Computed values

| compound | system | theory | remark | ΔE_uptake of the ligand [eV] |
|---|---|---|---|---|
| Y₂O₃(111) (bixbyite, Ia-3, fluorinated surface, 3.1 F/nm²) | reaction Y* + F* + Si(CH3)3(OCH3)(g) → Y(OCH3)* + SiF(CH3)3(g) at a top Y atom (originally bonded to 3 O and 3 F), 1.94 nm² slab cell | ωB97M-V//r2SCAN+rVV10 | not checked against measurements | 0.00 |
| (01-12) CrF₃ at the fivefold site | reaction Cr* + F* + Al(CH3)3(g) → Cr(CH3)* + AlF(CH3)2(g) at a top Cr atom (originally bonded to 5 F), 1.27 nm² slab cell | r2SCAN+rVV10 | not checked against measurements | -0.11 |
| amorphous HfOF₂ model | reaction Hf* + F* + HCOOH(g) → Hf(HCOO)* + HF(g) at a top Hf atom (originally bonded to 6 F), 1.39 nm² slab cell | RPBE//r2SCAN+rVV10 | not checked against measurements; one site of one small amorphous model | 0.33 |
| LaF₃(0001) surface | reaction La(CF3COO)2* + F* + CF3COOH(g) → La(CF3COO)3* + HF(g) at a top La atom (originally bonded to 9 F), 1.33 nm² slab cell | ωB97M-V//r2SCAN+rVV10 | not checked against measurements | -0.37 |